[r²SCAN] Ir₃La₆As (P2₁/m): formation energy from the elements = -0.92 eV/atom
[r²SCAN] ScVO₈Se₂ (P2₁/c): electron band mass = 19.00 m₀
[HSE] PtSBr2 (P-1): theoretical band gap = 2.33 eV
[r²SCAN] NiZr₂Si (Amm2): interband ε_2 at 0.5 eV = 38, interband ε_2 at 0.75 eV = 41, interband ε_2 at 1 eV = 36, interband ε_2 at 1.25 eV = 32, interband ε_2 at 1.5 eV = 28, interband ε_2 at 2 eV = 20
[r²SCAN] RuSbPo (P2₁/c), 121Sb Mössbauer spectrum: δ_IS (Sb, rel. to InSb) = -0.26 mm/s, Sb Mössbauer quadrupole coupling constant e²qQ = -13.11 mm/s, EFG V_zz (Sb) = 29.9 ×10²¹ V/m², EFG asymmetry parameter η at the Sb site = 0.34
[r²SCAN] Cs₂LiLaB₂O₆ (Pbcm): nearest-neighbour bond length d(B–O) = 1.37 angstrom, nearest-neighbour bond length d(Li–O) = 1.88 angstrom, nearest-neighbour bond length d(La–O) = 2.46 angstrom, nearest-neighbour bond length d(Cs–O) = 2.94 angstrom
[r²SCAN] PtNiY₂ (Pmc2₁): resistivity × MFP, worst axis = 24.2 ×10⁻¹⁶ Ω m²
[r2SCAN + SOC] PdCoLiO₄ (Imma): valence-band spin splitting = 0.00 meV, VB spin-splitting coefficient α = 0.00 eV Å, spin-orbit-induced spin splitting in the conduction band = 0.00 meV, conduction-band spin-splitting constant α = 0.00 eV Å
[r²SCAN] Al₂ZnMg₈ (Immm): interband ε_2 at 3 eV = 6.3, interband ε_2 at 5 eV = 1.0
[r²SCAN] SnPt₂Ba (Pmmn): electron occupation of the 5p subshell per tin atom = 3.0, tin 5p band centre (filled states only, Fermi level at zero) = -3.54 eV
[r²SCAN] ordered Hf₁.₅Zr₀.₅Zn (P4/mmm): formation energy from the elements = -0.15 eV/atom
[r2SCAN+rVV10 shifted to the HSE06 gap] SnBaS₂ (Pmc2₁): long-wavelength limit of the optical refractive index n_∞ = 2.81, high-frequency dielectric constant = 7.87, optical constant n at 589 nm = 3.05, birefringence in the long-wavelength limit = 0.413, birefringence at 589 nm = 0.819, direct absorption onset at α = 1 μm⁻¹ = 1.31 eV
[r²SCAN] ZnPtMn₂ (F4̄3m): reflectivity at 450 nm = 40 %, reflectivity at 550 nm = 46 %, reflectivity at 633 nm = 46 %, reflectivity at 650 nm = 47 %
[r²SCAN] Ga₃SnB₄O₁₂ (R32): electron DOS effective mass = 6.1 m₀, effective DOS N_c (T = 300 K) = 3.8e+20 cm^-3, gap to the next-higher conduction band in the same spin channel = 3.93 eV, hole eff. mass = 1.9 m₀, hole density-of-states effective mass = 2.4 m₀, N_v at 300 K = 9.3e+19 cm^-3
[r2SCAN+rVV10] BiCu₃O₈Se₂Br (Pmmn): hole mass m_h along the layers = 1.7 m₀, hole density-of-states effective mass = 1.9 m₀, N_v at 300 K = 6.6e+19 cm^-3, valence-band separation E_v1 − E_v2 within the VBM spin channel = 0.00 eV, depth of the opposite-spin valence-band top below the VBM = 0.10 eV
[r²SCAN] Li8P2Se (Immm): hole effective mass along a = 0.30 m₀, hole effective mass along the b axis = 1.0 m₀, m_h* along c = 11 m₀
[HSE] C₁₀H₁₀Cl₂N₂S₂Zn (C2/c): theoretical direct gap E_g^dir = 3.33 eV, theoretical E_gap with SO coupling = 3.29 eV
[HSE] ReBrCl₆ (C2/c): theoretical direct gap E_g^dir = 1.24 eV
[r²SCAN] Pd₃SbTe (Pmc2₁): formation energy from the elements = -0.33 eV/atom
[r2SCAN+U] CrZn₂SbO₆ (P2₁/m): magnetic moment on the chromium atom = 2.46 μB
[r²SCAN] ZrTiGa2 (Pmmm): magnitude of C_Q(Ti) = 12.1 MHz, maximum titanium nuclear quadrupole resonance (NQR) frequency = 2.59 MHz, EFG V_zz (Ga) = -8.45 ×10²¹ V/m², EFG asymmetry parameter η at the Ga site = 0.14, magnitude of C_Q(Ga) = 34.9 MHz, maximum gallium nuclear quadrupole resonance (NQR) frequency = 17.5 MHz
[r2SCAN+rVV10] BiInLa₂ (Cmcm): average QTAIM charge of La = 1.46 e, average QTAIM charge of In = -1.30 e, average QTAIM charge of Bi = -1.61 e
[r2SCAN shifted to the HSE06 gap] (NH4)2NaRh(NO2)6 (Fm-3): direct absorption onset at α = 10 μm⁻¹ = 5.00 eV, absorption coefficient at 589 nm from direct transitions = 0.00 per μm, maximum theoretical PV efficiency for a 0.5-micrometer-thick absorber (direct absorption only) = 0.0 %
[r²SCAN] AlY₅ (P4/mmm): electron occupation of the 4d subshell per yttrium atom = 2.0, yttrium 4d band centre (filled states only, Fermi level at zero) = -1.05 eV, electron occupation of the 3p subshell per aluminum atom = 2.3, aluminum 3p band centre (filled states only, Fermi level at zero) = -1.78 eV
[r²SCAN] BaRu2BP (I4mm): V/N = 18.8 Å³ per atom
[HSE] Sr₃C₃H₂ (Cmcm): theoretical direct gap E_g^dir = 1.96 eV, theoretical E_gap with SO coupling = 1.54 eV
[r2SCAN+U] RuCu₂GdSr₂O₈ (P4/mbm): free-carrier plasma frequency = 0.99 eV, Fermi velocity v_F (rms) = 2.62 ×10⁵ m/s, figure of merit ρ_0λ = 158 ×10⁻¹⁶ Ω m², minimum plasma frequency = 0.02 eV, max. plasma freq. = 1.21 eV, product of bulk resistivity and mean free path (ρ_0λ) along the optimal axis = 105 ×10⁻¹⁶ Ω m²
[r²SCAN] PuPa₂Ca₃P₆ (C2/m): nearest-neighbour bond length d(Pa–P) = 2.78 angstrom, nearest-neighbour bond length d(Pu–P) = 2.87 angstrom, nearest-neighbour bond length d(Ca–P) = 2.90 angstrom
[r²SCAN] C15 Cr₂Ti: elastic tensor component C11 = 303 GPa, elastic tensor component C12 = 167 GPa, elastic tensor component C44 = 88.4 GPa
[r²SCAN] HfNi2Sn2 (P4/nmm): formation energy from the elements = -0.14 eV/atom
[r²SCAN] AuPd₅P (P4/mmm): EFG V_zz (P) = 0.55 ×10²¹ V/m², EFG asymmetry parameter η at the P site = 0.00
[r2SCAN+U] AmCrSr₂O₆ (P2₁/c): electron occupation of the 3d subshell per chromium atom = 4.0, occupied Cr 3d band centre relative to the VBM = -2.48 eV, electron occupation of the 6d subshell per americium atom = 1.6, occupied Am 6d band centre relative to the VBM = -3.76 eV, electron occupation of the 5f subshell per americium atom = 5.8, occupied Am 5f band centre relative to the VBM = -1.71 eV